DFT results

alpha-GaN, pair made of the hydrogen interstitial and a tin-for-gallium substitution, charge +1, spin 1/2, about Cs symmetry, nucleus: N with 3 Ga at 1.95 to 1.96 Å and 1 Sn at 2.07 Å, 2.07 Å from the atom with the most spin, mean of 2 alike | r2SCAN on HSE06 geometries (remark: this charge is never the stable one) | quadrupolar coupling constant C_Q for nitrogen-14 0.57 MHz | atomic spin population (Voronoi partitioning) 0.099 electrons
cubic In2O3, pair made of a nitrogen-for-oxygen substitution and an aluminum-for-indium substitution, charge 0, spin 1/2, on the In site with 6 O at a mean 2.18 Å, about C1 symmetry, nucleus: N with 1 Al at 2.01 Å and 3 In at 2.16 to 2.47 Å, part of the defect and with the most spin | r2SCAN on HSE06 geometries | quadrupolar coupling constant C_Q for nitrogen-14 5.29 MHz | atomic spin population (Voronoi partitioning) 0.803 electrons
wurtzite AlN (space group P63mc), Be on Al's site next to Si on Al's site, charge +1, spin 1/2, about Cs symmetry, nucleus: N with 3 Al at 1.89 Å, with the most spin | r2SCAN on HSE06 geometries | quadrupolar coupling constant C_Q for nitrogen-14 5.51 MHz | atomic spin population (Voronoi partitioning) 0.732 electrons
BN (space group #216), nickel-for-boron substitution, charge -1, spin 1, about Cs symmetry, nucleus: N with 3 B at 1.49 to 1.51 Å and 1 Ni at 1.81 Å, 1.81 Å from the atom with the most spin | r2SCAN on HSE06 geometries | quadrupolar coupling constant C_Q for nitrogen-14 -1.61 MHz | atomic spin population (Voronoi partitioning) 0.112 electrons
beta-Si3N4 (space group P63/m), C on Si's site next to Hf on Si's site, charge -3, spin 1/2, about C1 symmetry, nucleus: N with 1 C at 1.42 Å and 2 Si at 1.70 to 1.72 Å, 1.42 Å from the atom with the most spin | r2SCAN on HSE06 geometries | quadrupolar coupling constant C_Q for nitrogen-14 -2.77 MHz | atomic spin population (Voronoi partitioning) 0.046 electrons
alpha-quartz GeO2, pair made of an yttrium-for-germanium substitution and a nitrogen-for-oxygen substitution, charge +1, spin 1/2, about C1 symmetry, nucleus: N with 1 O at 1.33 Å, 1 Ge at 1.89 Å and 1 Y at 2.37 Å, part of the defect and with the most spin | hybrid DFT (HSE06) (remark: a lower, rearranged state exists; the sign means little, as η is near 1) | quadrupolar coupling constant C_Q for nitrogen-14 -4.47 MHz | EFG asymmetry (V_xx − V_yy)/V_zz 0.97
4H-SiC, pair made of the nitrogen interstitial and a titanium-for-silicon substitution, 4H polytype, charge 0, spin 1/2, on the quasi-cubic site of Si, about Cs symmetry, nucleus: N with 1 C at 1.34 Å, 1 Si at 1.67 Å and 1 Ti at 1.92 Å, part of the defect and with the most spin | DD-PBE0 on HSE06 geometries (remark: the sign means little, as η is near 1) | quadrupolar coupling constant C_Q for nitrogen-14 1.81 MHz
monoclinic ZrO2 (space group #14), pair made of a nitrogen-for-oxygen substitution and a nitrogen-for-oxygen substitution, charge +1, spin 1/2, on the O site with 3 Zr at a mean 2.09 Å and the O site with 3 Zr at a mean 2.09 Å, about C1 symmetry, nucleus: N with 1 N at 1.35 Å and 2 Zr at 2.11 to 2.21 Å, part of the defect and with the most spin | r2SCAN on HSE06 geometries | quadrupolar coupling constant C_Q for nitrogen-14 -4.18 MHz | atomic spin population (Voronoi partitioning) 0.570 electrons